Simulation summary

Within PET-OMAD-S (machine-learned potential), the (10$\bar{1}$0) face of Sn$_3$CuAu$_2$ (P$\bar{3}$m1) (3.7 Å thick film) is found to have a surface energy per unit area of 0.62 J/m2.
Within PET-OMat-S (machine-learned potential), the (101) face of cooperite (PtS) (6.0 Å thick film) is found to have a surface energy per unit area of 0.62 J/m2.
Within PET-MAD-S 1.6 (machine-learned potential), the (11$\bar{2}$0) face of ordered In$_{0.75}$Al$_{0.25}$P (P3m1) (8.1 Å thick film) is found to have a surface energy per unit area of 0.66 J/m2.
The (001) face of SnSrP (P4/nmm) (8.9 Å thick film) was studied in DFT-PBEsol, where its surface energy per unit area equals 0.88 J/m2.
The (110) face of SnGaTe$_2$ (P4/mmm) (12.2 Å thick film) was studied in PET-MAD-S 1.6 (machine-learned potential), where its surface energy per unit area equals 0.19 J/m2.
Within DFT-PBEsol, the (001) surface of ReSTe (F-43m) (5.0 Å film) is found to have a surface energy per unit area of 0.67 J/m2.
Within DFT-PBE, the (001) face of W$_2$Ta (Fmmm) (20.2 Å thick film) (remark: doubtful: it includes the strain energy of another functional's geometry) is found to have a surface energy per unit area of 3.24 J/m2.
Within r2SCAN+rVV10, the (110) surface of β1-NiZn (P4/mmm) (9.4 Å film) (remark: doubtful: it includes the strain energy of another functional's geometry) is found to have a surface energy per unit area of 2.15 J/m2.
Within DFT-PBE, the (001) surface of β-ZrSi (Cmcm) (9.4 Å film) (remark: doubtful: it includes the strain energy of another functional's geometry) is found to have a surface energy per unit area of 1.80 J/m2.
The (010) face of Ga$_2$Te$_3$ (Cc) (14.2 Å thick film) was studied in DFT (LDA), where its surface energy per unit area equals 0.45 J/m2.
Within SevenNet-l3i5 (machine-learned potential), the (001) face of monoclinic HfO$_2$ (5.2 Å thick film) (remark: doubtful: the cells may differ in a second way, such as a distortion that only some of them made, so their differences needn't come from the stated change) is found to have a surface energy per unit area of 1.10 J/m2.
The (001) surface of Cu2As (P4/nmm) (17.8 Å film) was studied in PET-MAD-S 1.6 (machine-learned potential), where its surface energy per unit area equals 0.75 J/m2.
Within SevenNet-0 (machine-learned potential), the (100) face of Al$_2$Ga$_3$AsSb$_4$ (Imm2) (8.6 Å thick film) is found to have a surface energy per unit area of 0.41 J/m2.
Within DFT-PBEsol, the (101) face of beta-Zn$_2$BaAs$_2$ (7.8 Å thick film) is found to have a surface energy per unit area of 0.63 J/m2.
Within DFT-PBE, the (10-10) surface of ReRu (P-3m1) (7.1 Å film) is found to have a surface energy per unit area of 2.92 J/m2.
The (11$\bar{2}$0) face of 2H delafossite AlCuO$_2$ (5.7 Å thick film) was studied in rigid-ion Morse (force field), where its surface energy per unit area equals 1.34 J/m2.